Simulation summary

formula & space group & theory & bulk modulus [GPa] \\
\hline
ScAl$_2$N$_3$ & I$\bar{4}$m2, #119 & SevenNet-0 (machine-learned potential) & 186 \\